Computed values

HfNb2P (Cmcm) (at 15 GPa) was studied in r²SCAN, where its volume equals 16.2 Å³ per atom.
Within PBEsol, Ga3Sb2 (R-3m) is found to have a volume of 22.4 Å³ per atom.
Within PBEsol, Fe7Pt (Pmmm) is found to have a volume of 11.8 Å³ per atom.
Within EAM (force field), Pt4Al (I4/m) is found to have a volume of 15.0 Å³ per atom.